DFT results

Task: estimate the r2SCAN meta-GGA result for tetragonal YPd5Si [P4/mmm].
Answer: mean Y Bader volume 13.1 Å^3, mean Pd Bader volume 18.1 Å^3 and mean Si Bader volume 10.3 Å^3